Calculated properties

At the HSE06 level, BaAu2 [P6/mmm] (lattice parameters set to BaGe2 values) (remark: doubtful) shows a ⟨vF⟩ of 5.719 10⁵ m/s.
According to MS0, Mo2GaC [P-6m2] (shear strain of +2.25% between the [1-100] and [11-20] directions) has a ⟨vF⟩ of 3.847 10⁵ m/s.
At the r2SCAN+rVV10 level, BaPbAsCl [Pmm2] (remark: doubtful) shows a ⟨vF⟩ of 3.328 10⁵ m/s.
At the PBEsol level, CuZn [Pmmn] (remark: doubtful) shows a ⟨vF⟩ of 11.28 10⁵ m/s.
According to PBEsol, Ni2MnGa [I4/mmm] (at 10 GPa) has a ⟨vF⟩ of 4.024 10⁵ m/s, a largest on-site spin moment of 3.112 μ_B, a magnetocrystalline anisotropy per atom (positive favours an easy axis over an easy plane) of -0.127 meV per atom, a magnetocrystalline anisotropy energy density (positive for an easy axis) of -1.837 MJ/m³ and an orbital magnetic moment μL of the most magnetic species of 0.023 μ_B. In the lab, Ni2MnGa (L2_1 austenite, Fm-3m) at ambient pressure shows an ordered moment of 3.84 μB (for Mn, neutron diffraction). In the lab, Ni2MnGa (martensite) at ambient pressure shows a magnetic anisotropy constant of 0.117 MJ/m³ (single crystal, uniaxial constant Ku, martensite phase).
According to TM, UAl3 [Pm-3m] (+2.25% uniaxial strain along [001], other dimensions held) (remark: not the ground state; doubtful) has a ⟨vF⟩ of 2.563 10⁵ m/s.
At the LDA level, L12 ZrAl3 [Pm-3m] (remark: doubtful) shows a ⟨vF⟩ of 7.057 10⁵ m/s.
According to HSE06, YbPd2Pt [P4/mmm] ((001) biaxial strain, ε = +1.6%) has a ⟨vF⟩ of 2.355 10⁵ m/s, a strain energy of 3.248 meV per atom and an average in-plane stress (σxx + σyy)/2 (tensile > 0) of 1.853 GPa.
According to SOGGA, TiSe2 [R-3m] (under biaxial strain of +2.4% in the (0001) plane, other dimensions fixed) has a ⟨vF⟩ of 3.254 10⁵ m/s.
According to MS2, CaZn [Cmcm] (remark: doubtful) has a ⟨vF⟩ of 4.972 10⁵ m/s.
According to PBEsol, EuAu [Cmcm] has a ⟨vF⟩ of 1.417 10⁵ m/s, a spin polarisation in the vicinity of the Fermi level of 75.54 % and a largest on-site spin moment of 6.578 μ_B.
At the r2SCAN level, WCo2Ni [P4/mmm] ([001] axis strained uniaxially by +2.4%) shows a ⟨vF⟩ of 2.510 10⁵ m/s, a strain energy of 5.494 meV per atom and a uniaxial tensile stress (negative in compression) of 6.518 GPa.
At the BEEF-vdW level, ordered InAs0.5P0.5 [P4/mmm] (remark: doubtful) shows a ⟨vF⟩ of 6.063 10⁵ m/s.
According to PBEsol, SnGe [C2/m] (-2.4% biaxial strain in the (010) plane) (remark: doubtful) has a ⟨vF⟩ of 9.115 10⁵ m/s.
According to LAK, YSb [Pm-3m] (lattice parameters set to LaSb values) (remark: doubtful) has a ⟨vF⟩ of 3.729 10⁵ m/s.
According to LDA, SnZn3 [Pm-3m] (remark: doubtful) has a ⟨vF⟩ of 13.50 10⁵ m/s.